DFT results

orthorhombic Sc2LaS3 in Immm by AM05 (remark: doubtful: it includes the strain energy of another functional's geometry) => energy relative to the composition-weighted average of LaS and ScS in their Fm-3m forms 83.80 meV per atom